When a surface Ti atom (bonded to 5 O, and to Cl of the adsorbate; 0.7 Å below the adsorbate-free surface's top heavy atom) beside reacted SiH2Cl2 (split into ClH2Si (on O and Ti) and Cl (on Ti)) on bare anatase TiO2(101) (coverage 0.86 per nm²) is calculated with r2SCAN ΔSCF on r2SCAN+rVV10 geometries (remark: its lab check passed, but had no case like this; other products may be lower; less sure for a transition metal in a compound), the Ti 2p3/2 core-level shift excluding final-state screening, relative to the same line of the substrate is 0.15 eV.